Compound & Case & Method & Remark & Stable charge across the gap of β-Ga2O3 [e] \\
\hline
an O vacancy with added 2 F near the interface of amorphous SiO2 on β-Ga2O3(-201) & 1.0 Å into the β-Ga2O3 from interface 1 & HSE06 & one site in one model; shallow levels aren't counted & 0.00 \\